First-principles data

compound & space group & case & theory & result \\
\hline
SnSiO4 & #65 & +1.5% biaxial strain parallel to (010), zero out-of-plane strain & DFT (PBEsol) & energy relative to the unstrained structure 9.401 meV/atom; average in-plane stress (tensile positive) 10.19 GPa \\
Co3Fe & #187 & - & RPBE & net magnetization 1.83 μB per atom \\